Calculated properties

Within TASK, Cd₄SSe₃ (R3m) is found to have a theoretical smallest direct gap of 2.013 eV.